According to HSE06 on r²SCAN geometries, an O atom (bonded to 1 In and 2 Ga at 1.86 to 2.14 Å) in amorphous In-Ga-Zn oxide (In:Ga:Zn = 1:2:1) (defect-free, quenched sample 6) (remark: such values missed their lab check; a learned potential made the glass) has an electric quadrupole coupling constant C_Q of the O-17 nucleus of 5.67 MHz.
According to r2SCAN, an O atom (bonded to 1 In and 3 Zn; 2.64 Å from the defect) at an O vacancy (charge 0; the missing O was bonded to 1 In and 3 Zn; nearest metals Zn at 1.3 Å, Zn at 1.5 Å, Zn at 2.1 Å, In at 2.6 Å and In at 3.4 Å) in amorphous InZnO_x (In/Zn = 1/5) (remark: such values missed their lab check; a learned potential made the glass; includes a lasting rearrangement of the glass) has an electric quadrupole coupling constant C_Q of the O-17 nucleus of -3.20 MHz and an EFG asymmetry parameter η of 0.39.
At the LAK on r²SCAN geometries level, an O atom (bonded to 3 Ga; 3.89 Å from the defect) at interstitial H (charge +1; as a hydroxyl; nearest metals Zn at 2.3 Å, Ga at 2.4 Å, Zn at 2.8 Å, Ga at 3.0 Å and Ga at 3.1 Å) in amorphous GaZnO_x (Ga/Zn = 2/1) (remark: such values missed their lab check; a learned potential made the glass) shows an electric quadrupole coupling constant C_Q of the O-17 nucleus of 6.31 MHz.
At the HSE06 on r²SCAN geometries level, an O atom (bonded to 1 In, 1 Ga and 2 Zn; 2.94 Å from the defect) at interstitial H (charge -1; as H on metal; nearest metals Zn at 1.6 Å, Zn at 1.9 Å, Ga at 2.5 Å, Zn at 2.6 Å and Ga at 3.0 Å) in amorphous phase of In-Ga-Zn-O with 1:1:2 cation stoichiometry (remark: such values missed their lab check; a learned potential made the glass; usually not the lowest form at this charge) shows an electric quadrupole coupling constant C_Q of the O-17 nucleus of -3.07 MHz.
According to LAK on r²SCAN geometries, an O atom (neighbours Ga at 1.81 Å (which has 4 O), Ga at 1.81 Å (4 O), Zn at 2.07 Å (4 O); 3.29 Å from the defect) at an O vacancy (charge +2; the missing O was bonded to 2 Ga and 1 Zn; nearest metals Ga at 1.6 Å, Ga at 2.0 Å, Zn at 2.0 Å, Zn at 3.0 Å and Zn at 3.4 Å) in amorphous GaZnO_x (Ga/Zn = 1/1) (remark: such values missed their lab check; a learned potential made the glass; includes a lasting rearrangement of the glass) has an electric quadrupole coupling constant C_Q of the O-17 nucleus of -4.66 MHz and an EFG asymmetry parameter η of 0.84.
According to LAK on r²SCAN geometries, an O atom (bonded to 4 Zn; 3.21 Å from the defect) at an O vacancy holding one H (charge -1; as H on metal; the missing O was bonded to 3 In and 1 Zn; nearest metals In at 2.0 Å, In at 2.1 Å, Zn at 2.4 Å, Zn at 3.2 Å and Zn at 3.2 Å) in amorphous In-Ga-Zn oxide (In:Ga:Zn = 2:1:3) (remark: such values missed their lab check; a learned potential made the glass; it may ionize in a larger cell; metals trap two of the electrons, and in HSE06 such forms are almost never as stable as charge +1; includes a lasting rearrangement of the glass) has an electric quadrupole coupling constant C_Q of the O-17 nucleus of 1.73 MHz.
According to r2SCAN, an O atom (bonded to 1 Ga and 3 Zn at 1.83 to 2.22 Å) in amorphous In-Ga-Zn oxide (In:Ga:Zn = 1:3:6) (defect-free, quenched sample 8) (remark: such values missed their lab check; a learned potential made the glass) has an electric quadrupole coupling constant C_Q of the O-17 nucleus of 3.32 MHz and an EFG asymmetry parameter η of 0.42.
At the LAK on r²SCAN geometries level, an O atom (bonded to 2 In and 2 Zn; 2.52 Å from the defect) at an O vacancy holding one H (charge -1; as H on metal; the missing O was bonded to 1 In, 1 Ga and 2 Zn; nearest metals Ga at 1.8 Å, Zn at 2.1 Å, In at 2.4 Å, Zn at 2.7 Å and Ga at 3.2 Å) in amorphous phase of In-Ga-Zn-O with 3:2:1 cation stoichiometry (remark: such values missed their lab check; a learned potential made the glass; it may ionize in a larger cell; metals trap two of the electrons, and in HSE06 such forms are almost never as stable as charge +1) shows an electric quadrupole coupling constant C_Q of the O-17 nucleus of 1.59 MHz.
At the HSE06 on r²SCAN geometries level, an O atom (bonded to 1 In, 1 Ga and 1 Zn at 1.91 to 2.14 Å) in amorphous phase of In-Ga-Zn-O with 2:3:1 cation stoichiometry (defect-free, quenched sample 7) (remark: such values missed their lab check; a learned potential made the glass) shows an electric quadrupole coupling constant C_Q of the O-17 nucleus of 3.11 MHz.
At the HSE06 on r²SCAN geometries level, an O atom (bonded to 2 In and 2 Ga; 4.00 Å from the defect) at an O vacancy holding one H (charge -1; as H on metal; the missing O was bonded to 2 In and 2 Zn; nearest metals Zn at 1.7 Å, Zn at 1.9 Å, In at 2.4 Å, Zn at 2.5 Å and Ga at 3.2 Å) in amorphous phase of In-Ga-Zn-O with 3:1:1 cation stoichiometry (remark: such values missed their lab check; a learned potential made the glass; it may ionize in a larger cell; metals trap two of the electrons, and in HSE06 such forms are almost never as stable as charge +1; includes a lasting rearrangement of the glass) shows an electric quadrupole coupling constant C_Q of the O-17 nucleus of -2.00 MHz.
According to HSE06 on r²SCAN geometries, an O atom (bonded to 1 In, 1 Ga and 1 Zn; 2.74 Å from the defect) at an O vacancy holding two H (charge 0; as two H on metals; the missing O was bonded to 2 In, 1 Ga and 1 Zn; nearest metals In at 2.0 Å, Ga at 2.3 Å, Zn at 2.6 Å, In at 2.6 Å and Zn at 3.5 Å) in low-density amorphous InGaZnO4 (4.75 g/cm³) (remark: such values missed their lab check; a learned potential made the glass; includes a lasting rearrangement of the glass) has an electric quadrupole coupling constant C_Q of the O-17 nucleus of 5.52 MHz.
At the r2SCAN level, an O atom (bonded to 1 Ga and 2 Zn; 1.63 Å from the defect) at an O vacancy with one H 2.5 Å away (charge +1; as H on metal; the missing O was bonded to 3 Ga; the metals nearest to the vacant site are Ga at 1.8 Å, Ga at 2.2 Å, Ga at 2.3 Å, Zn at 2.8 Å and Ga at 3.1 Å) in amorphous In-Ga-Zn oxide (In:Ga:Zn = 1:4:1) (remark: such values missed their lab check; a learned potential made the glass) shows an electric quadrupole coupling constant C_Q of the O-17 nucleus of 4.90 MHz and an EFG asymmetry parameter η of 0.89.
At the r2SCAN level, an O atom (bonded to 4 In at 2.09 to 2.27 Å) (the higher in coupling of 2 such) in In2O3 in the amorphous phase (defect-free, quenched sample 7) (remark: such values missed their lab check; a learned potential made the glass) shows an electric quadrupole coupling constant C_Q of the O-17 nucleus of 4.29 MHz and an EFG asymmetry parameter η of 0.44.
At the HSE06 on r²SCAN geometries level, an O atom (bonded to 3 In at 2.09 to 2.23 Å) in amorphous In-Ga oxide (In:Ga = 3:1) (defect-free, quenched sample 5) (remark: such values missed their lab check; a learned potential made the glass) shows an electric quadrupole coupling constant C_Q of the O-17 nucleus of 1.91 MHz.
At the r2SCAN level, an O atom (bonded to 3 In and 1 Ga; 2.93 Å from the defect) at an O vacancy (charge +2; the missing O was bonded to 2 In and 1 Ga; nearest metals Ga at 2.0 Å, In at 2.1 Å, In at 2.5 Å, In at 3.0 Å and In at 3.2 Å) in amorphous InGaO_x (In/Ga = 1/2) (remark: such values missed their lab check; a learned potential made the glass) shows an electric quadrupole coupling constant C_Q of the O-17 nucleus of 2.98 MHz and an EFG asymmetry parameter η of 0.09.
According to r2SCAN, an O atom (bonded to 3 In at 2.04 to 2.18 Å) in amorphous In-Ga-Zn oxide (In:Ga:Zn = 4:1:1) (defect-free, quenched sample 6) (remark: such values missed their lab check; a learned potential made the glass) has an electric quadrupole coupling constant C_Q of the O-17 nucleus of 5.78 MHz and an EFG asymmetry parameter η of 0.27.
At the LAK on r²SCAN geometries level, an O atom (bonded to 3 Ga; 2.89 Å from the defect) at an O vacancy holding one H (charge -1; as H on metal; the missing O was bonded to 3 Ga and 1 Zn; nearest metals Ga at 1.6 Å, Ga at 1.7 Å, Ga at 2.3 Å, Zn at 2.6 Å and Ga at 3.4 Å) in amorphous GaZnO_x (Ga/Zn = 5/1) (remark: such values missed their lab check; a learned potential made the glass; metals trap two of the electrons) shows an electric quadrupole coupling constant C_Q of the O-17 nucleus of 3.79 MHz.
According to LAK on r²SCAN geometries, an O atom (bonded to 1 In, 1 Ga and 1 Zn; to 2 In, 1 Ga and 1 Zn without the defect; 2.66 Å from the defect) at interstitial H (charge +1; as a hydroxyl; nearest metals Zn at 2.4 Å, Zn at 2.5 Å, Zn at 2.5 Å, In at 2.6 Å and In at 3.0 Å) in amorphous phase of In-Ga-Zn-O with 2:1:2 cation stoichiometry (remark: such values missed their lab check; a learned potential made the glass; includes a lasting rearrangement of the glass) has an electric quadrupole coupling constant C_Q of the O-17 nucleus of 4.28 MHz.
According to LAK on r²SCAN geometries, an O atom (bonded to 1 Ga and 2 Zn; 2.99 Å from the defect) at interstitial H (charge -1; as H on metal; nearest metals Ga at 1.6 Å, Ga at 2.4 Å, Zn at 3.0 Å, Zn at 3.2 Å and Zn at 3.3 Å) in amorphous GaZnO_x (Ga/Zn = 1/2) (remark: such values missed their lab check; a learned potential made the glass; usually not the lowest form at this charge; includes a lasting rearrangement of the glass) has an electric quadrupole coupling constant C_Q of the O-17 nucleus of 4.61 MHz.
At the r2SCAN level, an O atom (bonded to 3 Ga at 1.84 to 2.03 Å) in Ga2O3 in the amorphous phase (defect-free, quenched sample 5) (remark: such values missed their lab check; a learned potential made the glass) shows an electric quadrupole coupling constant C_Q of the O-17 nucleus of 5.69 MHz and an EFG asymmetry parameter η of 0.30.
According to r2SCAN, an O atom (bonded to 2 In and 2 Zn; 3.46 Å from the defect) at an O vacancy (charge +2; the missing O was bonded to 5 Zn; nearest metals Zn at 2.0 Å, Zn at 2.1 Å, Zn at 2.1 Å, Zn at 2.5 Å and Zn at 2.5 Å) in amorphous InZnO_x (In/Zn = 1/2) (remark: such values missed their lab check; a learned potential made the glass; includes a lasting rearrangement of the glass; the sign means little, as η is near 1) has an electric quadrupole coupling constant C_Q of the O-17 nucleus of -1.98 MHz and an EFG asymmetry parameter η of 0.95.
According to r2SCAN, an O atom (bonded to 2 In and 2 Zn; 3.75 Å from the defect) at interstitial H (charge -1; as a hydroxyl; nearest metals Ga at 2.4 Å, In at 2.5 Å, Ga at 2.5 Å, Zn at 2.6 Å and Zn at 2.6 Å) in amorphous phase of In-Ga-Zn-O with 5:1:6 cation stoichiometry (remark: such values missed their lab check; a learned potential made the glass; it may ionize in a larger cell; metals trap two of the electrons, and in HSE06 such forms are almost never as stable as charge +1; includes a lasting rearrangement of the glass) has an electric quadrupole coupling constant C_Q of the O-17 nucleus of 3.67 MHz and an EFG asymmetry parameter η of 0.22.
According to r2SCAN, an O atom (bonded to 2 In and 1 Ga at 1.90 to 2.22 Å) in amorphous In-Ga oxide (In:Ga = 2:1) (defect-free, quenched sample 8) (remark: such values missed their lab check; a learned potential made the glass) has an electric quadrupole coupling constant C_Q of the O-17 nucleus of 2.77 MHz and an EFG asymmetry parameter η of 0.40.
At the r2SCAN level, an O atom (bonded to 1 Ga and 2 Zn; 2.95 Å from the defect) at an O vacancy (charge 0; the missing O was bonded to 1 Ga and 3 Zn; nearest metals Ga at 1.6 Å, Zn at 1.7 Å, Zn at 2.6 Å, Zn at 2.8 Å and Ga at 3.2 Å) in amorphous GaZnO_x (Ga/Zn = 1/5) (remark: such values missed their lab check; a learned potential made the glass) shows an electric quadrupole coupling constant C_Q of the O-17 nucleus of 4.59 MHz and an EFG asymmetry parameter η of 0.46.